With r²SCAN+rVV10, we obtain for a surface W atom (bonded to 10 W, and to O of the adsorbate; 0.1 Å above the adsorbate-free surface's top heavy atom) beside intact adsorbed SiMe3(OMe) on pristine W(110) (coverage 0.88 per nm²) a shortest W–W bond length of 2.75 Å, a longest W–W bond length of 3.20 Å and a substrate–adsorbate bond distance d(W–O) of 2.30 Å.